AuAgLi₂S₂ in #12 was studied in DFT-HSE06 (remark: doubtful: it includes the strain energy of another functional's geometry), where its mixing energy relative to LiAgS and LiAuS in the Cmme structure equals -12.49 meV per atom.